DFT results

Calculations on C₁₈H₃₀Br₂N₆O₈ (P1̄, No. 2) with r2SCAN+rVV10 shifted to the HSE06 gap yield a n∞ of 1.78, an ε∞ of 3.17, a real part of the complex refractive index at 589 nm of 1.86, a birefringence Δn at long wavelengths of 0.432, a birefringence at 589 nm of 0.566 and an Abbe number of 9.2.

Calculations on Li₂O₂PrSe₂Tb (P4mm, No. 99) with r2SCAN shifted to the HSE06 gap yield a n∞ of 2.25, an ε∞ of 5.06, a real part of the complex refractive index at 589 nm of 2.34, a birefringence Δn at long wavelengths of 0.090, a birefringence at 589 nm of 0.104 and an Abbe number of 19.

Calculations on AsS₃Si (C2/m, No. 12) with r2SCAN+rVV10 shifted to the HSE06 gap yield a n∞ of 2.89, an ε∞ of 8.33, a real part of the complex refractive index at 589 nm of 3.22, a birefringence Δn at long wavelengths of 0.527, a birefringence at 589 nm of 0.692 and a direct absorption onset at α = 1 μm⁻¹ of 2.62 eV.

With r2SCAN shifted to the HSE06 gap, we obtain for AuI₄NaO₁₂ (P2₁/c, No. 14) a n∞ of 2.08, an ε∞ of 4.32, a real part of the complex refractive index at 589 nm of 2.15, a birefringence Δn at long wavelengths of 0.338, a birefringence at 589 nm of 0.388 and an Abbe number of 20.

Calculations on Rb4YAc3O8 (R-3m) with r2SCAN shifted to the HSE06 gap yield a n∞ of 1.84, an ε∞ of 3.39, a real part of the complex refractive index at 589 nm of 1.88, a birefringence Δn at long wavelengths of 0.065, a birefringence at 589 nm of 0.072 and an Abbe number of 35.

Calculations on Pb4O2SBr2 (C2/m) with r2SCAN+rVV10 shifted to the HSE06 gap yield a n∞ of 2.54, an ε∞ of 6.46, a real part of the complex refractive index at 589 nm of 2.75, a birefringence Δn at long wavelengths of 0.180, a birefringence at 589 nm of 0.259 and a direct absorption onset at α = 1 μm⁻¹ of 2.56 eV.

Calculations on C₁₈H₂₂Cl₄N₁₀O₃Re₂ (C2/m, No. 12) with r2SCAN+rVV10 shifted to the HSE06 gap yield a n∞ of 1.78, an ε∞ of 3.17, a real part of the complex refractive index at 589 nm of 1.82, a birefringence Δn at long wavelengths of 0.103, a birefringence at 589 nm of 0.109 and a direct absorption onset at α = 1 μm⁻¹ of 2.67 eV.

Calculations on Gd₂O₂Se (P3̄m1, No. 164) with r2SCAN shifted to the HSE06 gap yield a n∞ of 2.27, an ε∞ of 5.14, a real part of the complex refractive index at 589 nm of 2.34, a birefringence Δn at long wavelengths of 0.042, a birefringence at 589 nm of 0.045 and an Abbe number of 23.

With r2SCAN+rVV10 shifted to the HSE06 gap, we obtain for Zn2HfCl8 (C2/m) a n∞ of 1.79, an ε∞ of 3.21, a real part of the complex refractive index at 589 nm of 1.83, a birefringence Δn at long wavelengths of 0.084, a birefringence at 589 nm of 0.096 and an Abbe number of 34.

With r2SCAN shifted to the HSE06 gap, we obtain for Ba₂O₇P₂ (Pnma, No. 62) a n∞ of 1.62, an ε∞ of 2.62, a real part of the complex refractive index at 589 nm of 1.63, a birefringence Δn at long wavelengths of 0.007, a birefringence at 589 nm of 0.008 and an Abbe number of 73.

Calculations on the thallium strontium selenide Tl₂SrSe₂ (R3̄m, No. 166) with r2SCAN+rVV10 shifted to the HSE06 gap yield a n∞ of 2.77, an ε∞ of 7.70, a real part of the complex refractive index at 589 nm of 3.14, a birefringence Δn at long wavelengths of 0.063, a birefringence at 589 nm of 0.163 and a direct absorption onset at α = 1 μm⁻¹ of 2.28 eV.

Calculations on Fr3HI2 (P-3m1) with r2SCAN+rVV10 shifted to the HSE06 gap yield a n∞ of 1.75, an ε∞ of 3.05, a real part of the complex refractive index at 589 nm of 1.79, a birefringence Δn at long wavelengths of 0.021, a birefringence at 589 nm of 0.024 and an Abbe number of 22.

With r2SCAN+rVV10 shifted to the HSE06 gap, we obtain for CsCaPuBr6 (P-31c) a n∞ of 1.64, an ε∞ of 2.69, a real part of the complex refractive index at 589 nm of 1.66, a birefringence Δn at long wavelengths of 0.012, a birefringence at 589 nm of 0.013 and an Abbe number of 45.

With r2SCAN shifted to the HSE06 gap, we obtain for Tm2OS2 (P21/c) a n∞ of 2.36, an ε∞ of 5.59, a real part of the complex refractive index at 589 nm of 2.46, a birefringence Δn at long wavelengths of 0.068, a birefringence at 589 nm of 0.080 and an Abbe number of 20.

With r2SCAN+rVV10 shifted to the HSE06 gap, we obtain for C6H14ClGdN10O7 (P-1) a n∞ of 1.66, an ε∞ of 2.75, a real part of the complex refractive index at 589 nm of 1.68, a birefringence Δn at long wavelengths of 0.155, a birefringence at 589 nm of 0.163 and an Abbe number of 47.

Calculations on S₄SiTl₄ (Cc, No. 9) with r2SCAN+rVV10 shifted to the HSE06 gap yield a n∞ of 2.71, an ε∞ of 7.37, a real part of the complex refractive index at 589 nm of 3.01, a birefringence Δn at long wavelengths of 0.110, a birefringence at 589 nm of 0.163 and a direct absorption onset at α = 1 μm⁻¹ of 2.72 eV.

With r2SCAN+rVV10 shifted to the HSE06 gap, we obtain for Cl₂Fr₃I (P3̄m1, No. 164) a n∞ of 1.67, an ε∞ of 2.79, a real part of the complex refractive index at 589 nm of 1.70, a birefringence Δn at long wavelengths of 0.008, a birefringence at 589 nm of 0.010 and an Abbe number of 34.

Calculations on C₂₄H₂₂ClNO₃ (P1, No. 1) with r2SCAN+rVV10 shifted to the HSE06 gap yield a n∞ of 1.78, an ε∞ of 3.17, a real part of the complex refractive index at 589 nm of 1.84, a birefringence Δn at long wavelengths of 0.257, a birefringence at 589 nm of 0.310 and an Abbe number of 16.

Calculations on the rubidium lutetium magnesium sulfide RbLuMgS₃ (Cmcm, No. 63) with r2SCAN+rVV10 shifted to the HSE06 gap yield a n∞ of 2.08, an ε∞ of 4.32, a real part of the complex refractive index at 589 nm of 2.15, a birefringence Δn at long wavelengths of 0.086, a birefringence at 589 nm of 0.104 and an Abbe number of 20.

With r2SCAN+U shifted to the HSE06 gap, we obtain for the cesium strontium uranium oxide Cs₃Sr₂UO₆ (C2/m, No. 12) a n∞ of 1.88, an ε∞ of 3.54, a real part of the complex refractive index at 589 nm of 1.92, a birefringence Δn at long wavelengths of 0.023, a birefringence at 589 nm of 0.020 and an Abbe number of 33.

With r2SCAN+U+rVV10 shifted to the HSE06 gap, we obtain for the magnesium chromium bromide Mg₃CrBr₈ (C2/m, No. 12) a n∞ of 1.83, an ε∞ of 3.34, a real part of the complex refractive index at 589 nm of 1.86, a birefringence Δn at long wavelengths of 0.047, a birefringence at 589 nm of 0.060 and a direct absorption onset at α = 1 μm⁻¹ of 2.64 eV.

Calculations on C₂₈H₃₆O₂S₄Si₂ (P1̄, No. 2) with r2SCAN+rVV10 shifted to the HSE06 gap yield a n∞ of 2.71, an ε∞ of 7.33, a real part of the complex refractive index at 589 nm of 1.68, a birefringence Δn at long wavelengths of 2.016, a birefringence at 589 nm of 0.844 and a direct absorption onset at α = 1 μm⁻¹ of 0.67 eV.

With r2SCAN+U shifted to the HSE06 gap, we obtain for the barium vanadium oxide BaV₄O₈ (C2/m, No. 12) a n∞ of 2.24, an ε∞ of 5.00, a real part of the complex refractive index at 589 nm of 2.62, a birefringence Δn at long wavelengths of 0.607, a birefringence at 589 nm of 1.571 and a direct absorption onset at α = 1 μm⁻¹ of 1.69 eV.

With r2SCAN+U shifted to the HSE06 gap, we obtain for CrLaO₆SnSr (Pc, No. 7) a n∞ of 2.03, an ε∞ of 4.11, a real part of the complex refractive index at 589 nm of 2.07, a birefringence Δn at long wavelengths of 0.015, a birefringence at 589 nm of 0.016 and an Abbe number of 37.